With DFT (r2SCAN), we obtain for an O atom (bonded to 2 Ga and 1 Zn; 3.32 Å from the defect) at an O vacancy (charge +2; the missing O was bonded to 3 Ga and 1 Zn; nearest metals Ga at 1.9 Å, Ga at 2.3 Å, Zn at 2.5 Å, Ga at 2.8 Å and Ga at 3.0 Å) in amorphous gallium zinc oxide with an atomic Ga:Zn ratio of 5:1 (remark: such values missed their lab check; a learned potential made the glass; includes a lasting rearrangement of the glass) a ¹⁷O quadrupolar coupling constant C_Q of 5.37 MHz and a η$_Q$ of 0.56. With PBEsol on r2SCAN geometries, we obtain for the recoil ejection of MgCl from the surface of bare MgO(100) modified by 2:1 Cl-for-O replacement (5.7/nm²) (MgCl kicked as a unit along the outward surface normal, shared ligands included, bound by 5 Mg-Cl and 1 Cl-Mg bonds, Mg 1.42 Å below the topmost atom, 1.41 nm² supercell, T = 0 K) (remark: not checked against measurements) a ΔE for removal of neutral MgCl to infinity (all atoms frozen) of 7.16 eV. Calculations on one sulfur atom introduced into the amorphous Ti$_{35}$Si$_{22}$N$_{43}$ structure (in one cell, at the highest saddle of the easiest endless path, with nearby atoms Ti 2.26, Ti 2.28, Ti 2.33, Ti 2.33, N 2.38, Ti 2.38 Å away, without zero-point energy) with PBEsol on rescaled r2SCAN geometries (remark: not checked against measurements; a site's energy may be too low, if the glass itself settled; a most stable site has a host atom moved to another place, and a lower one may have been missed; for H in metallic glasses such barriers are mostly above the measured ones; a learned potential made the glass) yield a diffusion energy barrier of 3.63 eV. With RPBE//r2SCAN+rVV10, we obtain for the reaction O-H* + O-Cu(dmap)* → (O)2Cu* + Hdmap (later ligand exchange; following O-H* + Cu(dmap)2 → O-Cu(dmap)* + Hdmap; the grafted Cu is bonded to one O of the surface; dmap = 1-dimethylamino-2-propoxo) on amorphous SiO2 with 4.1 OH per nm² (1.45 nm² cell) (remark: r2SCAN+rVV10 missed its lab check on barriers; may be largely strain; one patch of a glass that a learned potential made) a reaction barrier, largest energy increase from a minimum to a saddle of 0.57 eV, a backward barrier from the adsorbed products of 0.33 eV and an energetic span δE, max(E$_j$ − E$_i$) with state j after state i, desorption included of 1.44 eV.